Computed values

With r2SCAN + SOC, we obtain for monoclinic C16H14 (C2/c) a valence-band spin splitting of 0.00 meV, a linear-in-k valence-band spin-splitting parameter of 0.00 eV Å, an energy separation of the spin-split conduction bands of 0.00 meV and a k-linear conduction-band spin-splitting coefficient of 0.00 eV Å.